| compound | symmetry | case | theory | remark | result |
|---|---|---|---|---|---|
| AgP<sub>2</sub>VS<sub>6</sub> | No. 13 | 2D form, 1L | rVV10 | not the ground state | CBM depth below vacuum 5.65 eV |
| NaGaTe2 | I-42d | - | PBEsol | - | elastic constant C<sub>11</sub> 46.85 GPa; elastic constant C<sub>12</sub> 21.31 GPa; elastic constant C<sub>13</sub> 20.07 GPa; elastic constant C<sub>33</sub> 17.96 GPa; elastic constant C<sub>44</sub> 10.51 GPa |
| TaCoAl<sub>2</sub> | No. 123 | - | r2SCAN | - | lattice constant a 2.841 Å; c lattice constant 6.850 Å |
| ZrAuIn<sub>2</sub> | No. 123 | - | r2SCAN | - | lattice constant a 4.405 Å; c lattice constant 4.246 Å; D<sub>calc</sub> 10.44 g/cm^3; ⟨d<sub>NN</sub>⟩ 3.059 Å; mean Zr–neighbor distance (12 nearest neighbors) 3.078 Å |
| PdP<sub>2</sub>S<sub>6</sub> | No. 5 | 2D form, 2-layer | rVV10 | - | cleavage energy E<sub>cl</sub> 0.35 J/m^2 |
| Sr<sub>2</sub>TaNbN<sub>2</sub>O<sub>4</sub> | No. 79 | - | MACE-MPA-0+D3(BJ) (machine-learned potential) | - | bulk modulus 158 GPa |
| La2WO6 | P21/c | - | PBEsol | - | bulk modulus 58 GPa |
| (100)-oriented CoAl<sub>3</sub> surface | No. 136 | thickness t = 6.2 Å | LDA | - | N(E) within ~0.2 eV of E<sub>F</sub> 0.693 states/eV per atom |